Relaxed structures from a DFT study of interstitial Ag at the Zn core of the 30° Shockley partial in ZnS (F-43m)

They can include metastable forms and reference structures, such as a clean host or a free molecule. Learned potentials proposed many of the starting structures, and made any amorphous part.

The defect in the perfect supercell (AgS288Zn288, net moment 1 μB), relaxed in r2SCAN:
577
Lattice="19.8046 -18.672 0 19.8046 18.672 0 0 0 15.2456" pbc="T T T"
S 19.806 -16.337 0
Zn 22.006 -15.56 0
S 15.406 -13.217 0
S 22.004 -13.226 0
Zn 17.607 -12.445 0
Zn 24.203 -12.447 0
S 17.604 -10.112 -0.001
S 24.201 -10.113 0.002
Zn 13.205 -9.333 -0.001
Zn 19.804 -9.337 0
Zn 26.4 -9.328 0.005
S 13.204 -7 -0.001
S 19.8 -7.004 0
S 26.383 -6.991 0.022
Zn 15.404 -6.225 -0.001
Zn 21.998 -6.224 0.001
S 8.804 -3.887 -0.001
S 15.405 -3.892 -0.001
S 22.001 -3.89 0.002
S 35.213 -3.888 0.014
S 28.56 -3.825 0.031
Zn 11.005 -3.112 -0.001
Zn 17.605 -3.117 0
Zn 24.199 -3.108 0.007
S 4.402 -0.777 -0.001
S 11.004 -0.779 -0.001
S 24.205 -0.774 0.003
S 37.412 -0.774 0
S 30.79 -0.675 0.027
Zn 0.003 0.002 0
Zn 6.603 -0.002 -0.001
Zn 13.206 -0.006 -0.001
Zn 19.806 -0.002 -0.001
Zn 26.402 0.013 0.006
Zn 33.02 0.024 0.001
S 6.601 2.331 -0.001
S 26.405 2.346 0.001
S 33.011 2.356 0.002
Zn 8.803 3.104 0
Zn 28.603 3.13 0
Zn 35.214 3.123 0
S 8.801 5.438 0
Zn 11.003 6.207 0
Zn 30.808 6.232 -0.001
S 10.999 8.546 0.007
Zn 13.231 9.26 0.02
Zn 17.611 15.563 0.001
Zn 28.579 -6.185 0.089
Zn 30.77 -2.971 0.064
S 13.302 11.602 0.122
Zn 18.707 -15.558 1.906
S 18.705 -13.225 1.906
S 25.302 -13.229 1.905
Zn 14.305 -12.442 1.906
Zn 20.904 -12.449 1.906
S 14.304 -10.11 1.905
S 20.901 -10.116 1.907
S 27.493 -10.123 1.907
Zn 9.905 -9.331 1.904
Zn 16.505 -9.336 1.905
Zn 23.1 -9.337 1.908
S 9.906 -6.998 1.903
S 16.502 -7.003 1.905
S 23.087 -7.003 1.912
Zn 12.106 -6.223 1.904
Zn 18.702 -6.227 1.905
Zn 25.279 -6.218 1.922
Zn 31.836 -6.181 1.929
S 5.505 -3.886 1.904
S 12.105 -3.889 1.904
S 18.704 -3.895 1.905
S 25.284 -3.883 1.922
Zn 7.705 -3.11 1.904
Zn 14.305 -3.115 1.905
Zn 20.902 -3.113 1.907
Zn 27.468 -3.076 1.945
Zn 34.119 -3.092 1.925
S 1.103 -0.776 1.906
S 7.703 -0.777 1.905
S 14.306 -0.782 1.904
S 20.906 -0.78 1.904
S 34.111 -0.76 1.909
S 27.493 -0.747 1.925
Zn 3.303 0.001 1.905
Zn 9.904 -0.003 1.905
Zn 16.507 -0.008 1.902
Zn 23.104 0.003 1.908
Zn 36.315 0.008 1.906
Zn 29.684 0.053 1.941
S 3.301 2.334 1.905
S 9.904 2.33 1.906
S 16.51 2.324 1.899
S 23.107 2.336 1.903
S 36.311 2.341 1.906
S 29.699 2.377 1.918
Zn 5.501 3.11 1.905
Zn 12.106 3.102 1.904
Zn 18.709 3.108 1.899
Zn 25.305 3.121 1.906
Zn 31.909 3.127 1.909
S 12.107 5.435 1.905
S 18.711 5.441 1.893
S 25.308 5.453 1.902
S 31.908 5.459 1.907
Zn 7.697 6.215 1.905
Zn 14.316 6.19 1.906
Zn 20.91 6.224 1.897
Zn 27.506 6.235 1.904
S 14.329 8.518 1.917
S 20.912 8.557 1.893
S 27.509 8.567 1.902
Zn 9.889 9.31 1.927
Zn 16.52 9.333 1.896
Zn 23.11 9.339 1.899
S 16.537 11.666 1.909
S 23.114 11.673 1.899
Zn 18.729 12.449 1.906
Zn 25.312 12.453 1.902
S 18.712 14.783 1.906
Zn 20.911 15.562 1.905
S 29.654 -7.035 1.985
S 31.905 -3.82 1.956
S 19.805 -16.338 3.811
Zn 22.006 -15.56 3.811
S 15.403 -13.224 3.811
S 22.005 -13.226 3.812
Zn 17.604 -12.449 3.811
Zn 24.204 -12.448 3.812
S 11.003 -10.107 3.811
S 17.602 -10.115 3.811
S 24.201 -10.115 3.814
Zn 13.204 -9.334 3.811
Zn 19.802 -9.338 3.812
Zn 26.401 -9.335 3.816
S 13.203 -7.001 3.81
S 19.796 -7.005 3.813
S 26.374 -7 3.829
Zn 8.809 -6.22 3.809
Zn 15.403 -6.227 3.81
Zn 21.992 -6.223 3.818
S 8.805 -3.887 3.81
S 15.404 -3.894 3.81
S 21.994 -3.89 3.817
S 28.593 -3.879 3.83
S 35.215 -3.889 3.819
Zn 4.406 -3.108 3.81
Zn 11.006 -3.112 3.81
Zn 17.604 -3.12 3.809
Zn 24.189 -3.105 3.827
S 4.404 -0.774 3.811
S 11.005 -0.779 3.811
S 17.608 -0.788 3.806
S 24.198 -0.771 3.818
S 37.41 -0.777 3.812
S 30.794 -0.744 3.829
Zn 0.001 0 3.811
Zn 6.604 0.002 3.811
Zn 13.207 -0.006 3.81
Zn 19.806 -0.003 3.809
Zn 26.392 0.02 3.83
Zn 33.005 0.009 3.816
S 6.604 2.336 3.811
S 13.208 2.326 3.809
S 19.81 2.329 3.803
S 33.006 2.343 3.814
S 26.4 2.352 3.818
Zn 8.804 3.111 3.811
Zn 15.412 3.093 3.807
Zn 22.008 3.113 3.807
Zn 28.597 3.138 3.824
Zn 35.209 3.115 3.812
S 8.805 5.446 3.81
S 15.42 5.423 3.805
S 22.011 5.446 3.802
S 28.603 5.467 3.815
Zn 11.01 6.215 3.813
Zn 17.616 6.216 3.801
Zn 24.209 6.229 3.807
Zn 30.807 6.233 3.813
S 11.011 8.548 3.818
S 17.621 8.549 3.797
S 24.213 8.562 3.803
Zn 13.207 9.343 3.794
Zn 19.818 9.334 3.802
Zn 26.41 9.344 3.807
S 13.198 11.68 3.787
S 19.826 11.668 3.806
S 26.414 11.676 3.806
Zn 15.405 12.447 3.796
Zn 22.021 12.452 3.807
S 22.011 14.785 3.81
Zn 17.611 15.56 3.813
Zn 28.564 -6.217 3.868
Zn 30.788 -3.073 3.856
Zn 18.704 -15.561 5.717
S 18.704 -13.227 5.717
S 25.308 -13.224 5.717
Zn 14.303 -12.447 5.717
Zn 20.904 -12.45 5.717
S 14.302 -10.114 5.716
S 20.902 -10.116 5.718
S 27.508 -10.111 5.718
Zn 9.904 -9.33 5.716
Zn 16.502 -9.338 5.717
Zn 23.101 -9.336 5.72
S 9.905 -6.998 5.716
S 16.499 -7.005 5.717
S 23.089 -7.003 5.724
S 29.703 -6.999 5.738
Zn 12.105 -6.224 5.716
Zn 18.697 -6.228 5.718
Zn 25.284 -6.218 5.733
Zn 31.904 -6.216 5.679
S 5.508 -3.884 5.715
S 12.104 -3.891 5.716
S 18.7 -3.895 5.718
S 25.295 -3.884 5.728
S 31.901 -3.881 5.732
Zn 7.707 -3.108 5.715
Zn 14.305 -3.118 5.716
Zn 20.896 -3.111 5.722
Zn 27.494 -3.101 5.734
Zn 34.107 -3.112 5.723
S 1.102 -0.777 5.717
S 7.705 -0.774 5.716
S 14.306 -0.786 5.715
S 20.901 -0.778 5.718
S 27.497 -0.767 5.728
S 34.105 -0.777 5.719
Zn 3.302 0.002 5.716
Zn 9.906 0 5.716
Zn 16.51 -0.019 5.712
Zn 23.098 0.006 5.722
Zn 29.694 0.022 5.735
Zn 36.307 -0.001 5.718
S 3.303 2.336 5.716
S 9.906 2.334 5.716
S 16.517 2.311 5.705
S 23.103 2.339 5.717
S 36.308 2.334 5.717
S 29.7 2.353 5.724
Zn 5.503 3.114 5.716
Zn 12.109 3.105 5.715
Zn 18.712 3.103 5.71
Zn 25.3 3.124 5.723
Zn 31.905 3.118 5.72
S 12.112 5.439 5.715
S 18.719 5.435 5.702
S 25.305 5.456 5.716
S 31.906 5.452 5.718
Zn 7.705 6.226 5.716
Zn 14.314 6.214 5.7
Zn 20.915 6.221 5.708
Zn 27.503 6.239 5.719
S 14.319 8.547 5.684
S 20.922 8.554 5.703
S 27.507 8.57 5.716
Zn 9.905 9.338 5.72
Zn 16.518 9.332 5.698
Zn 23.117 9.34 5.709
S 16.519 11.665 5.692
S 23.126 11.673 5.707
Zn 18.716 12.447 5.704
Zn 25.321 12.455 5.712
S 18.711 14.781 5.717
Zn 20.91 15.561 5.716
S 13.22 11.662 7.541
S 19.805 -16.338 7.622
Zn 22.005 -15.56 7.622
S 15.402 -13.227 7.622
S 22.006 -13.226 7.622
Zn 17.602 -12.45 7.622
Zn 24.206 -12.447 7.622
S 11.002 -10.11 7.622
S 17.601 -10.117 7.622
S 24.206 -10.113 7.624
Zn 13.203 -9.336 7.622
Zn 19.8 -9.339 7.622
Zn 26.407 -9.333 7.625
S 13.202 -7.003 7.622
S 19.793 -7.006 7.624
S 26.397 -6.999 7.629
Zn 8.807 -6.22 7.621
Zn 15.402 -6.227 7.623
Zn 21.988 -6.222 7.625
Zn 28.598 -6.218 7.635
S 8.805 -3.887 7.621
S 15.402 -3.895 7.623
S 21.997 -3.889 7.626
S 28.599 -3.883 7.635
S 35.21 -3.894 7.625
Zn 4.408 -3.106 7.62
Zn 11.005 -3.113 7.622
Zn 17.602 -3.119 7.624
Zn 24.195 -3.105 7.63
Zn 30.8 -3.102 7.636
S 4.405 -0.773 7.621
S 11.004 -0.781 7.621
S 17.606 -0.787 7.622
S 24.198 -0.772 7.627
S 30.801 -0.768 7.629
S 37.408 -0.779 7.623
Zn -0.001 0 7.622
Zn 6.605 0.004 7.621
Zn 13.206 -0.01 7.62
Zn 19.803 -0.002 7.624
Zn 26.396 0.011 7.631
Zn 33.005 0.001 7.627
S 6.605 2.337 7.621
S 13.209 2.321 7.618
S 19.807 2.331 7.62
S 26.401 2.344 7.626
S 33.005 2.335 7.624
Zn 8.806 3.113 7.62
Zn 15.415 3.08 7.606
Zn 22.004 3.115 7.623
Zn 28.599 3.129 7.627
Zn 35.207 3.111 7.623
S 8.807 5.448 7.621
S 15.428 5.406 7.585
S 22.008 5.448 7.619
S 28.603 5.46 7.623
Zn 11.011 6.221 7.619
Zn 17.619 6.213 7.606
Zn 24.206 6.232 7.622
Zn 30.806 6.229 7.623
S 17.631 8.545 7.592
S 11.014 8.556 7.621
S 24.21 8.564 7.619
Zn 13.218 9.331 7.585
Zn 19.824 9.334 7.606
Zn 26.408 9.345 7.621
S 19.841 11.667 7.594
S 26.413 11.677 7.621
Zn 15.419 12.44 7.6
Zn 22.032 12.454 7.61
S 22.015 14.787 7.62
Zn 17.606 15.557 7.623
Zn 31.906 -6.219 9.432
S 14.364 8.468 9.428
Zn 18.703 -15.562 9.527
S 18.703 -13.228 9.527
S 25.309 -13.224 9.527
Zn 20.903 -12.45 9.527
Zn 14.303 -12.447 9.528
S 14.302 -10.114 9.528
S 20.901 -10.117 9.527
S 27.512 -10.112 9.529
Zn 9.903 -9.331 9.527
Zn 16.503 -9.338 9.528
Zn 23.099 -9.338 9.527
S 9.905 -6.998 9.527
S 16.501 -7.005 9.529
S 23.087 -7.004 9.527
S 29.712 -7.002 9.528
Zn 12.104 -6.224 9.528
Zn 18.7 -6.228 9.531
Zn 25.281 -6.22 9.524
S 5.505 -3.885 9.527
S 12.104 -3.891 9.528
S 18.701 -3.895 9.53
S 25.295 -3.886 9.532
S 31.902 -3.889 9.532
Zn 7.705 -3.11 9.527
Zn 14.304 -3.117 9.528
Zn 20.899 -3.112 9.531
Zn 27.494 -3.102 9.535
Zn 34.107 -3.118 9.533
S 1.105 -0.773 9.527
S 7.703 -0.777 9.527
S 14.305 -0.784 9.527
S 20.903 -0.779 9.53
S 27.5 -0.768 9.533
S 34.105 -0.781 9.532
Zn 3.304 0.004 9.527
Zn 9.904 -0.004 9.526
Zn 16.507 -0.011 9.527
Zn 23.1 0.004 9.533
Zn 29.698 0.019 9.529
Zn 36.306 -0.002 9.529
S 3.303 2.337 9.527
S 9.903 2.328 9.525
S 16.509 2.321 9.522
S 23.104 2.338 9.528
S 36.307 2.333 9.528
S 29.701 2.351 9.528
Zn 5.504 3.114 9.527
Zn 12.105 3.095 9.523
Zn 18.707 3.108 9.524
Zn 25.301 3.121 9.53
Zn 31.906 3.117 9.53
S 12.111 5.427 9.519
S 18.71 5.442 9.519
S 25.305 5.454 9.527
S 31.907 5.45 9.528
Zn 7.705 6.225 9.527
Zn 14.328 6.151 9.489
Zn 20.908 6.226 9.523
Zn 27.504 6.236 9.528
S 20.912 8.559 9.52
S 27.507 8.568 9.527
Zn 9.911 9.334 9.526
Zn 16.535 9.331 9.494
Zn 23.11 9.341 9.524
S 16.582 11.662 9.468
S 23.116 11.674 9.523
Zn 18.759 12.452 9.497
Zn 25.314 12.454 9.526
S 18.718 14.786 9.525
Zn 20.914 15.566 9.525
S 13.417 11.544 11.074
Zn 13.279 9.231 11.307
S 19.805 -16.337 11.433
Zn 22.005 -15.56 11.432
S 15.403 -13.224 11.433
S 22.003 -13.227 11.432
Zn 17.604 -12.449 11.433
Zn 24.203 -12.45 11.431
S 11.003 -10.109 11.432
S 17.603 -10.115 11.433
S 24.198 -10.117 11.432
Zn 13.204 -9.335 11.433
Zn 19.803 -9.338 11.434
Zn 26.398 -9.336 11.428
S 13.203 -7.001 11.433
S 19.8 -7.005 11.435
S 26.373 -7.003 11.425
Zn 8.806 -6.221 11.433
Zn 15.403 -6.226 11.434
Zn 21.999 -6.224 11.438
Zn 28.569 -6.214 11.397
S 8.804 -3.888 11.433
S 15.404 -3.893 11.434
S 21.999 -3.891 11.436
S 28.588 -3.884 11.445
S 35.219 -3.891 11.436
Zn 4.405 -3.109 11.433
Zn 11.005 -3.113 11.433
Zn 17.604 -3.117 11.435
Zn 24.196 -3.108 11.437
Zn 30.782 -3.096 11.422
S 4.403 -0.776 11.433
S 11.004 -0.78 11.433
S 17.606 -0.784 11.434
S 24.202 -0.774 11.436
S 30.797 -0.756 11.43
S 37.413 -0.774 11.434
Zn 0.003 0.002 11.432
Zn 6.603 -0.001 11.433
Zn 13.205 -0.008 11.433
Zn 19.805 -0.001 11.435
Zn 26.399 0.013 11.435
Zn 33.005 0.002 11.438
S 6.602 2.333 11.433
S 13.206 2.325 11.431
S 19.806 2.332 11.431
S 26.403 2.346 11.434
S 33.007 2.338 11.435
Zn 8.803 3.105 11.431
Zn 15.41 3.093 11.429
Zn 22.005 3.115 11.433
Zn 28.602 3.128 11.432
Zn 35.208 3.114 11.434
S 8.803 5.439 11.431
S 15.413 5.425 11.421
S 22.007 5.448 11.429
S 28.605 5.46 11.432
Zn 11.009 6.202 11.425
Zn 17.609 6.22 11.422
Zn 24.205 6.23 11.432
Zn 30.807 6.231 11.432
S 11.024 8.538 11.423
S 17.61 8.555 11.417
S 24.208 8.563 11.43
Zn 19.81 9.338 11.424
Zn 26.407 9.343 11.432
S 19.822 11.672 11.424
S 26.411 11.676 11.432
Zn 15.499 12.451 11.381
Zn 22.019 12.452 11.43
S 22.011 14.785 11.432
Zn 17.612 15.563 11.43
Ag 12.217 11.264 13.098
Zn 18.709 -15.556 13.339
S 18.706 -13.223 13.339
S 25.293 -13.239 13.339
Zn 14.305 -12.444 13.339
Zn 20.906 -12.448 13.339
S 14.304 -10.111 13.339
S 20.903 -10.114 13.339
S 27.47 -10.149 13.339
Zn 9.904 -9.331 13.338
Zn 16.504 -9.336 13.339
Zn 23.102 -9.336 13.34
S 29.524 -7.066 13.338
S 9.905 -6.998 13.338
S 16.503 -7.003 13.339
S 23.1 -7.002 13.343
Zn 12.105 -6.223 13.339
Zn 18.702 -6.226 13.34
Zn 25.3 -6.221 13.346
S 5.504 -3.886 13.338
S 12.104 -3.89 13.339
S 18.704 -3.893 13.34
S 25.292 -3.887 13.343
Zn 7.704 -3.111 13.339
Zn 14.305 -3.116 13.34
Zn 20.902 -3.112 13.342
Zn 27.481 -3.089 13.347
Zn 34.136 -3.1 13.35
S 1.101 -0.778 13.339
S 7.703 -0.777 13.339
S 14.306 -0.783 13.339
S 20.906 -0.779 13.34
S 27.501 -0.758 13.341
S 34.119 -0.759 13.344
Zn 3.301 -0.002 13.339
Zn 9.904 -0.004 13.338
Zn 16.507 -0.009 13.339
Zn 23.105 0.003 13.342
Zn 29.698 0.028 13.331
Zn 36.317 0.012 13.34
S 3.297 2.33 13.339
S 9.903 2.33 13.338
S 16.51 2.324 13.336
S 23.106 2.337 13.338
S 36.313 2.344 13.34
S 29.703 2.359 13.338
Zn 5.497 3.102 13.339
Zn 12.105 3.101 13.337
Zn 18.707 3.11 13.335
Zn 25.304 3.12 13.34
Zn 31.908 3.123 13.338
S 12.106 5.436 13.337
S 18.707 5.444 13.33
S 25.307 5.453 13.337
S 31.908 5.456 13.338
Zn 7.688 6.194 13.338
Zn 14.312 6.199 13.326
Zn 20.907 6.225 13.334
Zn 27.505 6.235 13.338
S 14.31 8.534 13.309
S 20.909 8.559 13.331
S 27.508 8.567 13.337
Zn 9.861 9.26 13.336
Zn 16.509 9.331 13.323
Zn 23.108 9.339 13.335
S 16.523 11.667 13.321
S 23.114 11.673 13.336
Zn 18.722 12.448 13.33
Zn 25.312 12.453 13.337
S 18.708 14.783 13.339
Zn 20.908 15.561 13.338
S 31.899 -3.723 13.355
Zn 31.181 -5.553 14.586
S 11.004 -10.107 15.244
Zn 8.806 -6.221 15.244
Zn 4.404 -3.11 15.244
S 17.608 -0.784 15.243
S 13.207 2.327 15.243
S 19.808 2.332 15.24
Zn 15.409 3.1 15.24
Zn 22.007 3.114 15.243
S 15.411 5.433 15.236
S 22.009 5.447 15.238
S 28.606 5.461 15.244
Zn 17.609 6.221 15.236
Zn 24.207 6.229 15.242
S 17.609 8.555 15.23
S 24.209 8.562 15.239
Zn 19.809 9.337 15.236
Zn 26.408 9.343 15.242
S 19.816 11.67 15.238
S 26.411 11.675 15.242
Zn 15.462 12.453 15.24
Zn 22.014 12.45 15.241
S 22.009 14.784 15.244
